Calculated properties

Si-I, V_Si–S_Si, charge -1, spin 1/2, about Cs symmetry, nucleus: Si with 4 Si at 2.36 to 2.38 Å, 6.24 Å from the atom with the most spin, mean of 2 alike
functional: DFT-HSE06
remark: sensitive to the k-mesh; rough, as it's sensitive to the k-mesh; the isotropic part lacks core polarization
²⁹Si isotropic hyperfine coupling constant: -14.5 MHz
²⁹Si anisotropic HFCC A_aniso (A∥ = A_iso + 2A_aniso): -1.92 MHz

Al/F co-substituted polar orthorhombic Hf₀.₅Zr₀.₅O₂, Al at 12.5% of the cation sublattice and F at 6.25% of the anion sublattice, stress-free, one Hf₁₄Zr₁₄Al₄O₆₀F₄ SQS, monodomain, 1 = long axis, 3 = polarization direction with fluorite as the nonpolar reference
functional: DFT-r2SCAN
remark: not checked against measurements; a more distorted form of the stress-free polar phase is lower
elastic stiffness constant C44: 78 GPa
elastic stiffness constant C55: 38 GPa
elastic stiffness constant C66: 88 GPa

the gas-phase dissociative electron attachment e⁻ + nBuSH → nBu + SH⁻, parent molecule: 1-butanethiol
functional: ωB97M-V//ωB97X-D3(BJ)
remark: not checked against measurements
reaction threshold energy from thermochemistry at 0 K: 0.89 eV

dissociation of adsorbed N₂ into 2 N adatoms on the Si-terminated TaSi₂(101̄2) surface
functional: harmonic transition-state theory on rev-vdW-DF2
remark: this method missed its lab check on barriers; the surface itself rearranges
300 °C reverse rate constant per site at unit coverages, log10(k/s⁻¹): -15.9

α-cristobalite SiO2(101) with 4.9 single silanols per nm², etch step (*O)3TiF + HF(g) + H2O(g) → (*O)2TiF2···*OH + H2O(g) (HF adding across the Ti-O back bond, with H2O as the proton's relay; Ti in place of the reacting Si atom), 1.63 nm² cell
functional: HSE06-D3(BJ)//r2SCAN+rVV10
remark: r2SCAN+rVV10 missed its lab check on barriers; a lower adsorbed state, with the proton already passed, may exist
activation energy E_a with respect to the adsorbed reactant state: 0.25 eV

an O vacancy near the interface of Hf0.5Zr0.5O2/SiO2 on Si(001), 4.6 Å into the amorphous Hf0.5Zr0.5O2 from interface 2, the first interface of SiO2 with Hf0.5Zr0.5O2, total charge +1, reaction: H in the O vacancy → the vacancy + H on a nearby anion
functional: r2SCAN + transition-state theory with a kT/h prefactor
remark: one path at one site in one model; an end point may not be fully relaxed; the end differs between HSE06 and r2SCAN; not checked against measurements
log10(k_rev/s⁻¹) with zero-point energy correction at 125 °C: 11.0
log10(k_rev/s⁻¹) with zero-point energy correction at 400 °C: 12.0

gas-phase reaction e + CF₃COOH → OH⁺ + CF₃CO + 2e, parent molecule: trifluoroacetic acid
functional: r2SCAN-D4//ωB97X-D3(BJ)
reaction threshold energy from thermochemistry at 0 K: 17.56 eV

ScF₃(100) surface at a six-coordinate site, reaction Sc* + 3 F* + 2 CH4(g) → Sc vacancy + ScF(CH3)2(g) + 2 HF(g) at a top Sc atom (originally bonded to 6 F), cell area 1.62 nm²
functional: rev-vdW-DF2//r2SCAN+rVV10
remark: r2SCAN+rVV10 missed its lab check on which materials etch; includes a rearrangement of the surface; the vacancy's form may be peculiar to r2SCAN+rVV10
energy of the overall reaction per atom removed: 9.63 eV